Computed values

[HSE06+D3] AgYP2S6 (P-31c, trigonal): calculated E_g = 3.1 eV
[r2SCAN+U] V2CsO5 (P21/c, monoclinic): calculated E_g = 1.9 eV
[r2SCAN+U] AlTiBO5 (P21/c): calculated E_g = 3.5 eV
[HSE] MgEuSr2Si2O8 (P-1, triclinic): calculated E_g = 3.0 eV
[r²SCAN] CsBa3Ca4 (P4/mmm): calculated E_g = 0.0 eV
[HSE] Be3PdTe4 (P-4m2): calculated E_g = 1.1 eV
[r²SCAN] WNbTi2C4 (Cmmm, orthorhombic): calculated E_g = 0.0 eV
[r2SCANh] MgInGaSnN4 (Pc): calculated E_g = 1.9 eV